First-principles data

compound, symmetry, system, method, remark, net spin magnetization integrated over the cell [μB], largest local magnetic moment (spin contribution) [μB]
InBiTe, Pnma, "Sb substituting for Te, 1 in 8", PBEsol+D3, doubtful, 0.312, 0.084